DFT results

According to rSCAN, a (100)-oriented surface of GaAl2 [C2/m, monoclinic] (21.1 Å thick film) (remark: doubtful) has a density of states within about 0.2 eV of the Fermi level of 0.365 states/eV per atom. At the PBE level, the (11-20) surface of Zr2CS MAX phase [P63/mmc] (6.8 Å film) shows a density of states within about 0.2 eV of the Fermi level of 0.561 states/eV per atom. At the PW91 level, a (010)-oriented surface of PtPdGeSi [Pmc21, orthorhombic] (6.1 Å thick film) shows a density of states within about 0.2 eV of the Fermi level of 0.417 states/eV per atom. At the PW91 level, a (001)-oriented surface of WGeSi [Cmcm, orthorhombic] (9.2 Å thick film) shows a density of states within about 0.2 eV of the Fermi level of 0.577 states/eV per atom. At the PBEsol level, a (001)-oriented surface of Co3Al4 [C2/m, monoclinic] (4.5 Å thick film) shows a density of states within about 0.2 eV of the Fermi level of 1.062 states/eV per atom. At the PBE level, a (110)-oriented surface of NbRuCoAl [P4mm, tetragonal] (6.5 Å thick film) (remark: doubtful) shows a density of states within about 0.2 eV of the Fermi level of 0.539 states/eV per atom. At the PBEsol level, the (010) surface of TaNb2CN2 [Imm2] (8.8 Å film) shows a density of states within about 0.2 eV of the Fermi level of 0.431 states/eV per atom. At the AM05 level, LaAu2Si2 [I4/mmm, tetragonal] shows a density of states within about 0.2 eV of the Fermi level of 0.285 states/eV per atom.